DFT results

| crystal | space group | system | method | remark | result |
|---|---|---|---|---|---|
| CsKIn2Pb2 | P4mm | - | HSEsol | - | computed band gap 0.00 eV |
| LuF3 | P63/m | on the lattice of NpF3 | HSEsol | - | computed smallest direct gap 9.019 eV |
| hexagonal C1 Ta1 Ti2 | P63/mmc | - | GGA-PBEsol | doubtful: the cell is unstable against strain in DFT | elastic constant C11 -267.7 GPa; elastic constant C12 738.3 GPa; elastic constant C13 87.94 GPa; elastic constant C33 299.1 GPa; elastic constant C44 12.68 GPa |
| trigonal Co1 Cu2 Pt2 | P-3m1 | [0001] axis strained uniaxially by +2.4% | LDA | - | net moment 0.42 μB per atom |